Simulation summary

At the the study of a defect in HSE06 (with r²SCAN+rVV10's lattice and size correction) level, a substitutional chlorine impurity at the sulfur site (Cl_{S}) in tetragonal ordered Mg₀.₅Cd₀.₅S (I4̄2d, tetragonal) shows a defect's acceptor level by HSE06, above the valence-band top of 3.26 eV. At the the study of a defect in HSE06 (on r²SCAN+rVV10's structures) level, W on Pa's site in PaCl5 (C2/c) shows a defect's acceptor level by HSE06, above the valence-band top of 3.12 eV, a defect's deepest level by HSE06, from the nearer band edge of 1.87 eV and a dopant donor level below the conduction-band bottom, by HSE06 of 1.96 eV. At the the study of a defect in HSE06 (with r²SCAN+rVV10's lattice and size correction) level, a substitutional sulfur impurity at the phosphorus site (S_{P}) in orthorhombic SbAsPCl₁₃ (Cmc2₁, orthorhombic) shows a defect's acceptor level by HSE06, above the valence-band top of 1.43 eV, a defect's deepest level by HSE06, from the nearer band edge of 1.43 eV and a dopant donor level below the conduction-band bottom, by HSE06 of 1.86 eV. At the the study of a defect in HSE06 (on r²SCAN's structures) level, F on O's site in Zn3Be4O7 (P63) shows a defect's acceptor level by HSE06, above the valence-band top of 5.01 eV.